DFT results

r2SCAN+rVV10 gives Ag(001) on top of wolframite-type MgWO4(−111) (remark: this method failed a lab check: a work of adhesion's change between two substrates) an interface separation energy of 0.53 J m-2, a work of adhesion (capped at twice the metal surface energy) of 0.53 J m-2 and a contact angle of 126 °. r2SCAN+rVV10 gives I41/amd Sn(110) on R3m Sb2TeSe2(0001) (remark: this method failed a lab check: work of separation) a work of separation per unit area of 0.38 J m-2. r2SCAN+rVV10 gives Fm-3m Xe(110) on top of Pn-3m Cu2O(110) a work of separation per unit area of 0.28 J m-2, a shortest distance across the interface of 2.67 Å and an interface dipole barrier of -1.38 eV. r2SCAN+rVV10 gives Fm-3m PbS(110) on Fd-3m La2Zr2O7(110) a work of separation per unit area of 0.57 J m-2, a shortest distance across the interface of 2.22 Å and an interface dipole barrier of 0.21 eV. r2SCAN+rVV10 predicts that Cmcm ZrGe2(021) on top of Pnma Co2Si(101) has a work of separation per unit area of 3.47 J m-2, a shortest distance across the interface of 2.25 Å and a ΔΦ (ZrGe2 relative to Co2Si) of -0.29 eV. r2SCAN+rVV10 gives Pm-3m LaPd3(100) on top of I4/mcm CoSn2(101) a work of separation per unit area of 2.87 J m-2, a shortest distance across the interface of 2.58 Å and a ΔΦ (LaPd3 relative to CoSn2) of 0.31 eV. r2SCAN+rVV10 gives Fm-3m YSb(100) on top of I4/mmm Ba2PbO4(001) (remark: this method failed a lab check: work of separation) a work of separation per unit area of 1.65 J m-2. r2SCAN+rVV10 predicts that I41/amd TiO2(112) on top of I4mm BaSrTi2O6(110) [perovskite (100)] has a work of separation per unit area of 1.59 J m-2, a shortest distance across the interface of 1.84 Å and an interface dipole barrier of 1.23 eV. r2SCAN+rVV10 gives CuAu(101) on MoO2(010) (tugarinovite structure) an interface separation energy of 0.79 J m-2, a work of adhesion (capped at twice the metal surface energy) of 0.79 J m-2, a contact angle of 116 ° and an equilibrium interfacial distance d_0 of 1.87 Å. r2SCAN+rVV10 gives Fm-3m BaSe(100) on top of P-3m1 Li2CeN2(10-11) a work of separation per unit area of 0.53 J m-2, a shortest distance across the interface of 2.58 Å and an interface dipole barrier of 0.20 eV. r2SCAN+rVV10 predicts that I4/mcm Ni2B(101) on P-3m1 La2O3(0001) (remark: this method failed a lab check: work of separation) has a work of separation per unit area of 1.40 J m-2. r2SCAN+rVV10 predicts that Fdd2 TiP2S6(110) on top of Cmc21 Ag2GeS3(100) has a work of separation per unit area of 0.18 J m-2, a shortest distance across the interface of 2.77 Å and an interface dipole barrier of -0.15 eV. r2SCAN+rVV10 predicts that Pm-3m K3AuO(110) on top of Fm-3m CaF2(110) has a work of separation per unit area of 0.60 J m-2, a shortest distance across the interface of 2.28 Å and an interface dipole barrier of -2.07 eV. r2SCAN+rVV10 predicts that Fd-3m ZnGa2O4(110) on top of F-43m ZnSe(110) has a work of separation per unit area of 1.00 J m-2, a shortest distance across the interface of 1.97 Å and an interface dipole barrier of -0.11 eV. r2SCAN+rVV10 predicts that Sr(001) on top of rock salt-type NbC(001) has an interface separation energy of 1.30 J m-2, a work of adhesion (capped at twice the metal surface energy) of 0.84 J m-2, a contact angle of 0 ° and an equilibrium interfacial distance d_0 of 2.70 Å. r2SCAN+rVV10 gives F-43m ZnS(110) on top of P-4m2 Si3Ge(112) [diamond structure (110)] a work of separation per unit interface area of 1.97 J m-2, a minimum film–substrate interatomic distance of 2.25 Å and an interface dipole potential step of -0.35 eV. r2SCAN+rVV10 predicts that Ima2 Ca2Al2O5(110) on P-1 Mg2V2O7(001) has a work of separation per unit area of 1.35 J m-2, a shortest distance across the interface of 1.83 Å and an interface dipole barrier of 0.24 eV. r2SCAN+rVV10 gives Rh(001) on top of rock salt-type SrO(110) (remark: this method failed a lab check: a work of adhesion's change between two substrates) an interface separation energy of 1.74 J m-2, a work of adhesion (capped at twice the metal surface energy) of 1.74 J m-2 and a contact angle of 116 °. r2SCAN+rVV10 predicts that R-3m KLaS2(10-11) on top of P4bm Ba2TiSi2O8(100) has a work of separation per unit area of 0.64 J m-2, a shortest distance across the interface of 2.43 Å and an interface dipole barrier of 0.17 eV. r2SCAN+rVV10 gives Pnma CaSnO3(001) on top of Ia-3 Pr2O3(110) a work of separation per unit area of 1.95 J m-2, a shortest distance across the interface of 2.06 Å and an interface dipole barrier of 1.80 eV. r2SCAN+rVV10 gives P4/mmm MnIr(110) on Cmcm Fe3Al2Si4(001) a work of separation per unit area of 5.90 J m-2, a shortest distance across the interface of 2.37 Å and a ΔΦ (MnIr relative to Fe3Al2Si4) of 0.21 eV. r2SCAN+rVV10 predicts that I-42d AgInS2(101) on top of I-42d MgSiAs2(101), fit 2 has a work of separation per unit interface area of 1.14 J m-2, a minimum film–substrate interatomic distance of 2.11 Å and an interface dipole potential step of 1.09 eV. r2SCAN+rVV10 predicts that P-4m2 Si3Ge(112) [diamond structure (110)] on top of R3c BiFeO3(11-20) has a work of separation per unit area of 2.43 J m-2, a shortest distance across the interface of 1.66 Å and an interface dipole barrier of 0.42 eV. r2SCAN+rVV10 gives Bi(0001) on top of A-type sesquioxide-type La2O3(0001) (remark: this method failed a lab check: a work of adhesion's change between two substrates) an interface separation energy of 0.33 J m-2, a work of adhesion (capped at twice the metal surface energy) of 0.33 J m-2 and a contact angle of 87 °.